Calculated properties

tetragonal Ba5Sr2La6Mg16Au18Te13 (space group P4/mmm), wavelength: 633, thickness: 10 / r²SCAN, from the optical spectrum / intraband plasma frequency 3.97 eV